{"formula": "CsS4", "sg": "Pbcm", "xc": "r2SCAN+rVV10", "mean atomic volume [Å^3/atom]": 29}
{"formula": "Ba3P6O6N8", "sg": "P-3", "case": "(10-10) surface", "xc": "r2SCAN meta-GGA", "specific surface energy [J/m²]": 0.8}
{"formula": "BaLa2Y2O7", "sg": "P42/mnm, No. 136", "xc": "HSE06 hybrid DFT", "total magnetic moment per atom [μB per atom]": 0.0}
{"formula": "Cd2ZnSe3", "sg": "Imm2, No. 44", "xc": "r2SCAN meta-GGA", "crystal density [g/cc]": 5.48, "formation energy with respect to competing phases [meV/atom]": 9, "E_coh [eV/atom]": 2.65}
{"formula": "InSb2Se3", "sg": "P-3m1", "xc": "vdW-DF-cx", "crystal density [g/cc]": 6.19, "formation energy with respect to competing phases [meV/atom]": 9, "total DOS at the Fermi energy [per eV per atom]": 0.05}
{"formula": "MgMnTi2O6", "sg": "R3, No. 146", "xc": "r2SCAN meta-GGA", "magnetisation μ_0M computed with the r²SCAN functional [T]": 0.00}
{"formula": "C14 CaMg2", "xc": "r2SCAN meta-GGA", "total magnetic moment per atom [μB per atom]": 0.0}
{"formula": "MnIr7", "sg": "Fm-3m", "xc": "PBEsol+DMFT at 600 K with a fixed double counting, paramagnetic", "band gap of the paramagnetic state from DMFT [eV]": 0.0, "largest equal-time local moment along one axis in DMFT [μB]": 3.13, "maximum persistent local magnetic moment along one axis in the paramagnetic state (DMFT) [μB]": 2.70}